formula; symmetry; theory; result; lab value
TlSrBr3; Cmcm; r2SCAN+rVV10; "density 5.10 g/cm³; energy above competing phases 31 meV/atom; cohesive energy 3.57 eV/atom"; -
Mn3CrO4; P-42m; r2SCAN+U; density 4.63 g/cm³; -
LiNiCrF6; P42nm; DFT (PBE); "density 3.86 g/cm³; energy above competing phases -11 meV/atom; cohesive energy 4.36 eV/atom"; -
Ni2ScZn; #225; r2SCAN meta-GGA; "density 7.08 g/cm³; cohesive energy 4.10 eV/atom; states at Fermi level 0.69 per eV per atom"; -
defect chalcopyrite Ga2HgTe4; -; r2SCAN+rVV10; "density 6.34 g/cm³; energy above competing phases -24 meV/atom; cohesive energy 2.75 eV/atom"; density = 6.481 g/cm³ (tetragonal defect chalcopyrite type, X-ray density)
Au3Pt; #166; r2SCAN+rVV10; "density 19.64 g/cm³; energy above competing phases 10 meV/atom; cohesive energy 4.38 eV/atom; states at Fermi level 0.36 per eV per atom"; -
FeMn; #123; r2SCAN meta-GGA; "density 7.05 g/cm³; cohesive energy 3.83 eV/atom; states at Fermi level 0.51 per eV per atom"; -
BaBe2O7Si2; #31; r2SCAN meta-GGA; "density 4.01 g/cm³; energy above competing phases -39 meV/atom; cohesive energy 6.40 eV/atom"; BaBe2O7Si2 (barylite, Pna21): density = 4.038 g/cm³ (calculated from X-ray cell)
MoN2Na; #194; r2SCAN meta-GGA; "density 5.58 g/cm³; cohesive energy 4.55 eV/atom; states at Fermi level 0.49 per eV per atom"; -
CaSc2ThO6; Pmn21; r2SCAN meta-GGA; "density 5.94 g/cm³; energy above competing phases 56 meV/atom; cohesive energy 7.10 eV/atom"; -
CsSnS2; C2; r2SCAN+rVV10; "density 3.71 g/cm³; energy above competing phases 102 meV/atom; cohesive energy 3.51 eV/atom"; -
LiNaO; #189; r2SCAN meta-GGA; "density 2.56 g/cm³; cohesive energy 3.39 eV/atom"; -